DFT results

Within PBEsol, Si: silicon with 2 C and 1 Ni added, and 1 Si removed, structure 7ec947 is found to have a relative energy (starting structure = 0) of 0.94 eV.